Calculations on Ca₂LaMoO₆ in P1̄ with r2SCAN+U yield an average electron effective mass of 3.00 m₀.